According to PET-OMat-S (machine-learned potential), MgSiN2 in R3m has a lowest optical phonon at the zone centre (negative if imaginary) of 203.7 cm⁻¹.
According to revPBE+D3(BJ), cubic trilithium arsenide in Fm-3m has a lowest optical phonon at the zone centre (negative if imaginary) of 241.1 cm⁻¹.
According to MACE-MPA-0 (machine-learned potential), Zn2STe in R3m (+2.25% uniaxial strain along [0001], other dimensions held) has a lowest optical phonon at the zone centre (negative if imaginary) of 53.19 cm⁻¹.
According to PBEsol, Sc4GaN5 in R-3m has a lowest optical phonon at the zone centre (negative if imaginary) of 100.7 cm⁻¹.
According to Stillinger-Weber (force field), trigonal CdHg3Zn2Se6 in P3m1 has a lowest optical phonon at the zone centre (negative if imaginary) of 22.85 cm⁻¹.
At the PET-OMat-S (machine-learned potential) level, monoclinic CoAl5 in P2/m shows a lowest optical phonon at the zone centre (negative if imaginary) of 98.88 cm⁻¹.
At the PBEsol level, rhombohedral PdAu in R-3m (+0.8% (0001) biaxial strain) shows a lowest optical phonon at the zone centre (negative if imaginary) of 87.71 cm⁻¹.
At the Stillinger-Weber (force field) level, trigonal Cd5ZnS2Se4 in P3m1 shows a lowest optical phonon at the zone centre (negative if imaginary) of 35.67 cm⁻¹.